First-principles data

SiH2F2 adsorbed on NiSi(111) exposing both Ni and Si atoms by RPBE//rev-vdW-DF2 (remark: the same calculation in rev-vdW-DF2 missed its lab check) -> E_ads (negative if bound) 0.12 eV, formation energy relative to HF(g), SiH4(g) and H2(g) -2.10 eV
HN(CH3)2* on Ir(111) by optB88-vdW//rev-vdW-DF2 (remark: the same calculation in rev-vdW-DF2 missed its lab check) -> E_ads (negative if bound) -1.58 eV, formation energy relative to CH4(g), NH3(g) and H2(g) 0.30 eV
ZnEt2 adsorbed on hydroxylated monoclinic ZrO2(-111), with 4.5 bridging OH per nm², molecular adsorption, coverage 0.75 nm⁻² by RPA+rSE@PBEsol//r²SCAN+rVV10 (remark: not checked against measurements; a bond of the surface opens) -> adsorption energy E_ads (negative = exothermic) -1.46 eV
CO adsorbed on hydroxylated m-HfO2(-111), 2.3 terminal + 2.3 bridging OH nm⁻², molecular adsorption, coverage 0.76 nm⁻² by HSE06-D3//r²SCAN+rVV10 (remark: not checked against measurements) -> adsorption energy E_ads (negative = exothermic) -0.59 eV
atomic O adsorbed on fluorinated wurtzite ZnO(0001), with 5.6 bridging F per nm², coverage 0.92 per nm² by HSE06-D3//r²SCAN+rVV10 (remark: not checked against measurements; the slab has an unscreened polarization field; a bond of the surface opens) -> adsorption energy E_ads (negative = exothermic) -1.86 eV, ΔE_ads relative to ½ O2(g) 0.86 eV
SiBr3Cl on the Si-terminated (111) surface of C54-phase TiSi2 by rev-vdW-DF2 (remark: this method missed its lab check) -> E_ads (negative if bound) -0.47 eV, formation energy w.r.t. HCl(g) + SiH4(g) + HBr(g) + H2(g) -3.50 eV
HCHO adsorbed on Si-terminated Mo5Si3(110) by rev-vdW-DF2 (remark: this method missed its lab check) -> E_ads (negative if bound) -1.92 eV, formation energy relative to CH4(g), H2O(g) and H2(g) 0.42 eV
CH3NH2* on Rh(111) by RPBE//rev-vdW-DF2 (remark: the same calculation in rev-vdW-DF2 missed its lab check) -> E_ads (negative if bound) -0.59 eV, formation energy relative to CH4(g), NH3(g) and H2(g) 0.57 eV
Mo/N-terminated β-Mo2N(001) with adsorbed CH3CHCH2 by r²SCAN+rVV10//rev-vdW-DF2 (remark: the same calculation in rev-vdW-DF2 missed its lab check) -> E_ads (negative if bound) -1.72 eV, ΔE_form (ref. CH4(g) and H2(g)) 1.45 eV
SiF4 on the 2×1 Si(100) surface, each dimer half NH2- and half H-terminated, with the NH2 ends all on one side of the row, molecular adsorption, coverage 0.85 nm⁻² by RPBE-D3//r²SCAN+rVV10 (remark: not checked against measurements) -> adsorption energy E_ads (negative = exothermic) -0.40 eV
HfCl4 on Si0.5Ge0.5(100)-(2×1):Cl, one Cl on every dimer atom, molecular adsorption, coverage 0.82 nm⁻² by r²SCAN+rVV10 (remark: not checked against measurements; one random arrangement of the alloy) -> adsorption energy E_ads (negative = exothermic) -0.36 eV
SiH3(NMe2) adsorbed on bare β-Si3N4(0001), molecular adsorption, coverage 0.67 nm⁻² by HSE06-D3//r²SCAN+rVV10 (remark: not checked against measurements; the surface is metastable, as it has a lower form; at best metastable, as a reacted form is lower in r2SCAN+rVV10) -> adsorption energy E_ads (negative = exothermic) -2.40 eV
RuCp2 adsorbed on amorphous Al2O3 with 7.2 OH per nm², molecular adsorption, coverage 0.90 nm⁻² by ωB97M-V//r²SCAN+rVV10 (remark: not checked against measurements; one small patch, and a learned potential made the glass; the surface is metastable, as it has a lower form) -> adsorption energy E_ads (negative = exothermic) -0.94 eV
acetic acid adsorbed on α-quartz SiO2(0001) with 9.7 geminal silanols per nm², molecular adsorption, coverage 0.70 nm⁻² by RPA+rSE@PBEsol//r²SCAN+rVV10 (remark: the same calculation in CCSD(T)-corrected RPA+rSE missed its lab check) -> adsorption energy E_ads (negative = exothermic) -0.66 eV
AlI3 adsorbed on Al-terminated θ-CuAl2(001) precovered with 15.7 Al per nm², supercell area of 1.46 nm² by rev-vdW-DF2 (remark: this method missed its lab check on clean surfaces; an adsorbed state may be short-lived) -> E_ads (negative if bound) -1.99 eV, ΔE_ads relative to the clean surface (positive = weaker adsorption) 0.19 eV
HfCp2Cl2 adsorbed on amorphous Si2N2O with 1.7 NH2, 3.4 OH and 3.4 NH per nm², molecular adsorption, coverage 0.85 nm⁻² by rev-vdW-DF2//r²SCAN+rVV10 (remark: not checked against measurements; one small patch, and a learned potential made the glass; the surface is metastable, as it has a lower form) -> adsorption energy E_ads (negative = exothermic) -0.87 eV
O3 adsorbed on Ru(0001) precovered with 0.6 cymene per nm², 1.59 nm² cell, cymene: p-cymene by RPBE//rev-vdW-DF2 (remark: the same calculation in rev-vdW-DF2 missed its lab check on clean surfaces; includes a transfer of charge that depends on the cell, and is probably overstated; an adsorbed state may be short-lived; only a state on top of the layer, and a chemisorbed one may have been missed; it may split as it lands) -> E_ads (negative if bound) -0.37 eV
Ru(Me-amd)2(CO)2 adsorbed on Ru/Si-terminated CsCl-type RuSi(110), Me-amd: N,N'-dimethylacetamidinate by r²SCAN+rVV10//rev-vdW-DF2 (remark: the same calculation in rev-vdW-DF2 missed its lab check) -> E_ads (negative if bound) -1.16 eV, formation energy E_f with respect to solid ruthenium and gaseous CH4, NH3, H2O and H2 13.77 eV
H2 on the Si-terminated (10-12) surface of TaSi2 by rev-vdW-DF2 (remark: this method missed its lab check) -> E_ads (negative if bound) -0.06 eV
SiH3F adsorbed on Co/Si-terminated CoSi(100) by r²SCAN+rVV10//rev-vdW-DF2 (remark: the same calculation in rev-vdW-DF2 missed its lab check; some starts fell apart, so it may be short-lived; the slab's lower magnetic state isn't used) -> E_ads (negative if bound) -1.37 eV, formation energy relative to HF(g), SiH4(g) and H2(g) -2.53 eV
atomic H adsorbed on Ge(100)-(2×1), with one H on each dimer atom, 0.78/nm² coverage by ωB97M-V//r²SCAN+rVV10 (remark: not checked against measurements; at best metastable, as a reacted form is lower in r2SCAN+rVV10; a bond of the surface opens) -> adsorption energy E_ads (negative = exothermic) -1.37 eV, ΔE_ads relative to ½ H2(g) 0.99 eV
MoI3 on the Mo/Si-terminated (110) surface of tetragonal MoSi2 by r²SCAN+rVV10//rev-vdW-DF2 (remark: the same calculation in rev-vdW-DF2 missed its lab check) -> E_ads (negative if bound) -5.57 eV, formation energy, ΔE_form, using solid Mo, HI gas and H2 gas as references -5.15 eV
aniline adsorbed on bare β-Ga2O3(010), molecular adsorption, coverage 0.73 nm⁻² by r²SCAN+rVV10 (remark: the surface is metastable, as it has a lower form) -> adsorption energy E_ads (negative = exothermic) -2.31 eV
SiCl2 on the Si-terminated (111) surface of CoSi2 by rev-vdW-DF2 (remark: this method missed its lab check) -> E_ads (negative if bound) -2.25 eV, formation energy relative to HCl(g), SiH4(g) and H2(g) -2.45 eV
CH3C(CH3)NH on the Al-terminated (110) surface of Al3Ta by r²SCAN+rVV10//rev-vdW-DF2 (remark: the same calculation in rev-vdW-DF2 missed its lab check) -> E_ads (negative if bound) -1.35 eV, formation energy relative to CH4(g), NH3(g) and H2(g) 2.17 eV
adsorbed HF on a bare α-MoO3 (010) surface, molecular adsorption, coverage 0.77 nm⁻² by ωB97M-V//r²SCAN+rVV10 (remark: not checked against measurements) -> adsorption energy E_ads (negative = exothermic) -0.25 eV
Cl(ads) on Mo(110) predosed with I to 6.2 atoms per nm², supercell area of 1.12 nm² by RPBE//rev-vdW-DF2 (remark: the same calculation in rev-vdW-DF2 missed its lab check on clean surfaces) -> E_ads (negative if bound) -3.11 eV, ΔE_ads relative to the clean surface (positive = weaker adsorption) 0.72 eV
H2O on the Si-terminated (111) surface of NiSi2 by RPBE//rev-vdW-DF2 (remark: the same calculation in rev-vdW-DF2 missed its lab check) -> E_ads (negative if bound) 0.05 eV
aniline adsorbed on Co(0001), with a full layer of H in fcc hollows, molecular adsorption, coverage 1.19 nm⁻² by vdW-DF2 (remark: not checked against measurements) -> adsorption energy E_ads (negative = exothermic) -0.56 eV
SiH2Cl2 adsorbed on hydroxylated rutile SnO2(110), with 4.7 terminal OH and 4.7 bridging OH per nm², coverage 0.78 per nm², intact by r²SCAN+rVV10 (remark: not checked against measurements; depends on the slab's thickness) -> adsorption energy E_ads (negative = exothermic) -0.44 eV
HfCl4 adsorbed on bare zinc-blende ZnS(110), molecular adsorption, coverage 0.82 nm⁻² by rev-vdW-DF2//r²SCAN+rVV10 (remark: the same calculation in r2SCAN+rVV10 missed its lab check) -> adsorption energy E_ads (negative = exothermic) -1.05 eV
PH3 on the Si-terminated PtSi(011) surface (axes b < a < c) by r²SCAN+rVV10//rev-vdW-DF2 (remark: the same calculation in rev-vdW-DF2 missed its lab check) -> E_ads (negative if bound) -1.00 eV